{"compound": "Li₃InCo₂O₆", "space_group": "C2/m", "method": "PBEsol", "vt (polycrystal) [km/s]": 3.257, "ΘD (elastic) [K]": 522.8}
{"compound": "ordered K₀.₅Rb₀.₅MnF₃", "space_group": "Fm3̄m", "method": "PET-OMat-S+D3(BJ) (machine-learned potential)", "remark": "not the ground state", "vt (polycrystal) [km/s]": 2.833, "ΘD (elastic) [K]": 377.8}